## densified form of amorphous SiO2, reaction Si-O + H2O → Si-OH + H-O of one molecule with one Si-O bond, one typical bond, r = 1.61 Å, θ(Si–O–Si) = 143°, nearest neighbors of attacked Si: 4 O, of leaving O: 2 Si
PBE0-D3(BJ) on r2SCAN+rVV10 geometries results
remark: barely checked against measurements; the glass is a bond-switching model; probably about 0.2 eV too low, to judge by coupled cluster on molecules
reaction barrier measured from the free molecule and the empty glass: 1.73 eV